Calculated properties

ordered GaSe0.625S0.375, 2D form by DFT-PBE (remark: doubtful) => ionization potential 5.92 eV
tetragonal BaFe2PAs (space group I4mm) by PET-OMat-S (machine-learned potential) => shear modulus (Hill average) 44.25 GPa, Young's modulus (Hill average) 111.9 GPa, elastic constant C11 143.1 GPa, elastic constant C12 45.96 GPa, elastic constant C13 51.67 GPa, elastic constant C33 127.8 GPa